According to DFT-r2SCAN, rhodium tantalum sulfide (Rh₂Ta₉S₆) in P-62m has an interband contribution to ε2 at 0.5 eV of 29, an interband contribution to ε2 at 0.75 eV of 30, an interband contribution to ε2 at 1 eV of 26, an interband contribution to ε2 at 1.25 eV of 23, an interband contribution to ε2 at 1.5 eV of 22 and an interband contribution to ε2 at 2 eV of 20.
According to DFT-r2SCAN, intermetallic CaMgIn₄ in Immm has an interband contribution to ε2 at 0.5 eV of 33, an interband contribution to ε2 at 0.75 eV of 32, an interband contribution to ε2 at 1 eV of 47, an interband contribution to ε2 at 1.25 eV of 41, an interband contribution to ε2 at 1.5 eV of 43 and an interband contribution to ε2 at 2 eV of 33.
According to DFT-r2SCAN, intermetallic VMoFe₂ in P4/mmm has an interband contribution to ε2 at 0.5 eV of 52, an interband contribution to ε2 at 0.75 eV of 47, an interband contribution to ε2 at 1 eV of 42, an interband contribution to ε2 at 1.25 eV of 39, an interband contribution to ε2 at 1.5 eV of 38 and an interband contribution to ε2 at 2 eV of 21.
According to DFT-r2SCAN, hafnium zirconium nitride (Hf₅ZrN₅) in C2/m has an interband contribution to ε2 at 3 eV of 8.1 and an interband contribution to ε2 at 5 eV of 4.5.
According to DFT-r2SCAN, intermetallic Sm₂Pd₂In in P4/mbm has an interband contribution to ε2 at 0.5 eV of 73, an interband contribution to ε2 at 0.75 eV of 65, an interband contribution to ε2 at 1 eV of 37, an interband contribution to ε2 at 1.25 eV of 21, an interband contribution to ε2 at 1.5 eV of 16 and an interband contribution to ε2 at 2 eV of 14.
According to DFT-r2SCAN, Ni3Rh2Ga8 in Cmmm has an interband contribution to ε2 at 0.5 eV of 106, an interband contribution to ε2 at 0.75 eV of 62, an interband contribution to ε2 at 1 eV of 36, an interband contribution to ε2 at 1.25 eV of 26, an interband contribution to ε2 at 1.5 eV of 15 and an interband contribution to ε2 at 2 eV of 10.
At the r2SCAN+rVV10 level, La₄SbNSe₂ in Cmcm shows an interband contribution to ε2 at 0.5 eV of 37, an interband contribution to ε2 at 0.75 eV of 9.7, an interband contribution to ε2 at 1 eV of 8.5, an interband contribution to ε2 at 1.25 eV of 6.0, an interband contribution to ε2 at 1.5 eV of 4.0 and an interband contribution to ε2 at 2 eV of 5.3.
According to r2SCAN+rVV10, Ba2La3Se6 in C2/m has an interband contribution to ε2 at 3 eV of 1.8 and an interband contribution to ε2 at 5 eV of 5.2.
According to DFT-r2SCAN, Sc3Zr3PdTe2 in P-62m has an interband contribution to ε2 at 0.5 eV of 36, an interband contribution to ε2 at 0.75 eV of 40, an interband contribution to ε2 at 1 eV of 36, an interband contribution to ε2 at 1.25 eV of 35, an interband contribution to ε2 at 1.5 eV of 22 and an interband contribution to ε2 at 2 eV of 15.
At the DFT-r2SCAN level, intermetallic YAu₇Zn₅ in Imm2 shows an interband contribution to ε2 at 0.5 eV of 131, an interband contribution to ε2 at 0.75 eV of 90, an interband contribution to ε2 at 1 eV of 56, an interband contribution to ε2 at 1.25 eV of 36, an interband contribution to ε2 at 1.5 eV of 31 and an interband contribution to ε2 at 2 eV of 16.
According to DFT-r2SCAN, TmIr3B2 in P6/mmm has an interband contribution to ε2 at 0.5 eV of 64, an interband contribution to ε2 at 0.75 eV of 38, an interband contribution to ε2 at 1 eV of 24, an interband contribution to ε2 at 1.25 eV of 20, an interband contribution to ε2 at 1.5 eV of 18 and an interband contribution to ε2 at 2 eV of 17.
At the DFT-r2SCAN level, YAu2Si in Pnma shows an interband contribution to ε2 at 3 eV of 15 and an interband contribution to ε2 at 5 eV of 7.5.
According to DFT-r2SCAN, intermetallic La₇Ir₅ in C2/m has an interband contribution to ε2 at 3 eV of 16 and an interband contribution to ε2 at 5 eV of 9.0.
According to DFT-r2SCAN, LaY5Ag6 in Cmmm has an interband contribution to ε2 at 3 eV of 8.3 and an interband contribution to ε2 at 5 eV of 5.7.
According to DFT-r2SCAN, FeCo3 in P4/mmm has an interband contribution to ε2 at 0.5 eV of 45, an interband contribution to ε2 at 0.75 eV of 38, an interband contribution to ε2 at 1 eV of 29, an interband contribution to ε2 at 1.25 eV of 24, an interband contribution to ε2 at 1.5 eV of 22 and an interband contribution to ε2 at 2 eV of 22.
According to DFT-r2SCAN, intermetallic Rh₇Pt₃ in C2/m has an interband contribution to ε2 at 0.5 eV of 100, an interband contribution to ε2 at 0.75 eV of 68, an interband contribution to ε2 at 1 eV of 56, an interband contribution to ε2 at 1.25 eV of 47, an interband contribution to ε2 at 1.5 eV of 41 and an interband contribution to ε2 at 2 eV of 27.
At the DFT-r2SCAN level, intermetallic Sc₂InSn in P4/mmm shows an interband contribution to ε2 at 0.5 eV of 19, an interband contribution to ε2 at 0.75 eV of 16, an interband contribution to ε2 at 1 eV of 26, an interband contribution to ε2 at 1.25 eV of 19, an interband contribution to ε2 at 1.5 eV of 16 and an interband contribution to ε2 at 2 eV of 16.
According to DFT-r2SCAN, lanthanum nickel boride (LaNi₁₂B₆) in Cmc2₁ has an interband contribution to ε2 at 0.5 eV of 84, an interband contribution to ε2 at 0.75 eV of 56, an interband contribution to ε2 at 1 eV of 42, an interband contribution to ε2 at 1.25 eV of 32, an interband contribution to ε2 at 1.5 eV of 25 and an interband contribution to ε2 at 2 eV of 18.
At the DFT-r2SCAN level, intermetallic Sr₂Pt₃ZnGa₄ in P-4m2 shows an interband contribution to ε2 at 0.5 eV of 84, an interband contribution to ε2 at 0.75 eV of 53, an interband contribution to ε2 at 1 eV of 34, an interband contribution to ε2 at 1.25 eV of 24, an interband contribution to ε2 at 1.5 eV of 20 and an interband contribution to ε2 at 2 eV of 14.
According to DFT-r2SCAN, barium iridium gallium boride (BaIr₂Ga₂B) in P4/mmm has an interband contribution to ε2 at 3 eV of 12 and an interband contribution to ε2 at 5 eV of 9.9.
At the DFT-r2SCAN level, Sr2Ir4GaGe3 in P-4m2 shows an interband contribution to ε2 at 0.5 eV of 55, an interband contribution to ε2 at 0.75 eV of 49, an interband contribution to ε2 at 1 eV of 34, an interband contribution to ε2 at 1.25 eV of 27, an interband contribution to ε2 at 1.5 eV of 22 and an interband contribution to ε2 at 2 eV of 16.
According to DFT-r2SCAN, intermetallic Ba₂Pd₃InGa₄ in P-4m2 has an interband contribution to ε2 at 3 eV of 6.7 and an interband contribution to ε2 at 5 eV of 4.9.
At the DFT-r2SCAN level, Ca2Pd7Al12 in P-6 shows an interband contribution to ε2 at 3 eV of 14 and an interband contribution to ε2 at 5 eV of 5.9.
According to DFT-r2SCAN, intermetallic Co₃Ir₂ in C2/m has an interband contribution to ε2 at 3 eV of 20 and an interband contribution to ε2 at 5 eV of 7.0.
At the DFT-r2SCAN level, Mo₅SiP₂ in Immm shows an interband contribution to ε2 at 3 eV of 24 and an interband contribution to ε2 at 5 eV of 12.
At the DFT-r2SCAN level, lanthanum nickel rhodium silicide (La₂Ni₄RhSi₃) in P-4m2 shows an interband contribution to ε2 at 0.5 eV of 75, an interband contribution to ε2 at 0.75 eV of 35, an interband contribution to ε2 at 1 eV of 26, an interband contribution to ε2 at 1.25 eV of 21, an interband contribution to ε2 at 1.5 eV of 22 and an interband contribution to ε2 at 2 eV of 15.
According to DFT-r2SCAN, intermetallic Y₃PdAl₂ in P4/mmm has an interband contribution to ε2 at 3 eV of 13 and an interband contribution to ε2 at 5 eV of 6.8.
According to DFT-r2SCAN, intermetallic SrRuZn₃ in Pm-3m has an interband contribution to ε2 at 0.5 eV of 39, an interband contribution to ε2 at 0.75 eV of 41, an interband contribution to ε2 at 1 eV of 19, an interband contribution to ε2 at 1.25 eV of 6.8, an interband contribution to ε2 at 1.5 eV of 4.0 and an interband contribution to ε2 at 2 eV of 3.9.
According to DFT-r2SCAN, NiAs-type chromium antimonide in P6₃/mmc has an interband contribution to ε2 at 3 eV of 17 and an interband contribution to ε2 at 5 eV of 9.5.
According to DFT-r2SCAN, intermetallic SrAuIn₄ in Pmma has an interband contribution to ε2 at 3 eV of 9.8 and an interband contribution to ε2 at 5 eV of 2.8.
At the DFT-r2SCAN level, strontium zinc silicide (SrZnSi₂) in Cmcm shows an interband contribution to ε2 at 3 eV of 14 and an interband contribution to ε2 at 5 eV of 8.5.
According to DFT-r2SCAN, intermetallic Y₄CoIn₃ in P4/mmm has an interband contribution to ε2 at 3 eV of 14 and an interband contribution to ε2 at 5 eV of 6.8.